Calculated properties

## tetragonal As4 Ga2 Mg1 Sn1 (I-42m, no. 121)
r2SCAN with spin–orbit coupling results
remark: The undoped crystal's own electrons and holes change the coefficient by 10 μV/K or more up to 10¹⁸ per cm³ at 900 K, and the second set's often at heavier doping and lower temperature too. Those values hang on the gap, and on giving electrons and holes the same relaxation time. r2SCAN usually makes a gap too narrow. HSE06 gives these bands a gap of 1.10 eV
undoped conductivity over relaxation time (600 K): 0.0022 ×10¹⁸ per Ω m s
undoped conductivity over relaxation time (900 K): 0.047 ×10¹⁸ per Ω m s